{"compound": "an NbOI2-type monolayer of NbOBr2", "system": "at -2% biaxial strain, in a form with no polar shift, on the polar form's lattice", "method": "r2SCAN", "remark": "not checked against measurements; it has no polar well", "energy relative to the polar phase [meV per 8-atom cell]": 0.05}